| Crystal | Symmetry | System | Theory | Remark | Thermoelectric power (TEP) at 900 K with doping of 1e+18 per cubic centimetre [uV/K] | Thermoelectric power (TEP) at 900 K with doping of 1e+19 per cubic centimetre [uV/K] | Thermoelectric power (TEP) at 900 K with doping of 1e+20 per cubic centimetre [uV/K] | Thermoelectric power (TEP) at 900 K with doping of 1e+21 per cubic centimetre [uV/K] |
|---|---|---|---|---|---|---|---|---|
| 6R-CaSi<sub>2</sub> | R-3m | p-type carriers | r2SCAN+SOC | The undoped crystal's own electrons and holes change the coefficient by 10 μV/K or more up to 10²¹ per cm³ at 300 K, up to 10²¹ at 600 K and up to 10²¹ at 900 K, and the second set's often at heavier doping and lower temperature too. Those values, of which some even have their sign reversed, hang on the overlap, and on giving electrons and holes the same relaxation time. r2SCAN can close a real gap. HSE06 gives these bands no gap | -28 | -28 | -28 | -24 |
| La3BiO6 | R-3 | electrons | HSE06+SOC | The electrons are so heavy that they may hop rather than move in bands, which the calculation assumes | -759 | -560 | -361 | -151 |
| BaCaAg<sub>2</sub>P<sub>2</sub> | P-3m1 | conduction electrons | r2SCAN+SOC | The undoped crystal's own electrons and holes change the coefficient by 10 μV/K or more up to 10¹⁸ per cm³ at 300 K, up to 10¹⁹ at 600 K and up to 10²⁰ at 900 K, and the second set's often at heavier doping and lower temperature too. Those values, of which some even have their sign reversed, hang on the gap, and on giving electrons and holes the same relaxation time. r2SCAN usually makes a gap too narrow. HSE06 gives these bands a gap of 0.56 eV | 88 | 32 | -249 | -135 |
| CsYbBr<sub>3</sub> | Pm-3m | p-type carriers | HSE06+SOC | The holes are so heavy that they may hop rather than move in bands, which the calculation assumes | 898 | 699 | 501 | 301 |
| Ge<sub>2</sub>SiS<sub>6</sub> | Ibam | conduction electrons | HSE06+SOC | - | -694 | -495 | -299 | -119 |
| HgSbAs | R3m | p-type carriers | r2SCAN+SOC | The undoped crystal's own electrons and holes change the coefficient by 10 μV/K or more up to 10²¹ per cm³ at 300 K, up to 10²¹ at 600 K and up to 10²¹ at 900 K, and the second set's often at heavier doping and lower temperature too. Those values, of which some even have their sign reversed, hang on the overlap, and on giving electrons and holes the same relaxation time. r2SCAN can close a real gap. HSE06 gives these bands no gap | -48 | -48 | -46 | -9 |
| Ga<sub>4</sub>SnSb<sub>2</sub>Te | I-42m | p-type carriers | r2SCAN+SOC | The undoped crystal's own electrons and holes change the coefficient by 10 μV/K or more up to 10¹⁸ per cm³ at 600 K and up to 10¹⁹ at 900 K, and the second set's often at heavier doping and lower temperature too. Those values, of which some even have their sign reversed, hang on the gap, and on giving electrons and holes the same relaxation time. r2SCAN usually makes a gap too narrow. HSE06 gives these bands a gap of 0.63 eV | -133 | 222 | 191 | 83 |
| InAs<sub>3</sub>O<sub>9</sub> | Cc | p-type carriers | r2SCAN+SOC | - | 787 | 588 | 390 | 194 |
| BaTiO3 | P21/m | holes | r2SCAN+SOC | - | 813 | 615 | 417 | 225 |
| Sr<sub>2</sub>Zn(OH)<sub>6</sub> | P2<sub>1</sub>/c | p-type carriers | r2SCAN+SOC | The holes are so heavy that they may hop rather than move in bands, which the calculation assumes | 785 | 587 | 388 | 187 |
| B20 RhSi | - | p-type carriers | r2SCAN+SOC | The undoped crystal's own electrons and holes change the coefficient by 10 μV/K or more up to 10²¹ per cm³ at 300 K, up to 10²¹ at 600 K and up to 10²¹ at 900 K, and the second set's often at heavier doping and lower temperature too. Those values hang on the overlap, and on giving electrons and holes the same relaxation time. HSE06 gives these bands no gap | 22 | 22 | 27 | 63 |
| MgTa2O6 | P321 | electrons | r2SCAN+SOC | - | -776 | -578 | -380 | -187 |